compound  space group  theory  density of electronic states g(E) within roughly 0.4 eV on either side of the Fermi level [states/eV per atom]
tetragonal WGe2  I4/mmm  r2SCAN  0.225